Simulation summary

When TaHf3CN3 in Pmmm is calculated with PBEsol, the incompressibility is 292 GPa.